formula & symmetry & theory & min. optical phonon freq. at Γ (imag. as negative) [cm⁻¹] \\
\hline
RbScS₂ & P6₃/mmc & PET-OMat-S (machine-learned potential) & 56.23 \\
InAl₂P₂Sb & I4̄m2 & DFT (LDA) & 69.80 \\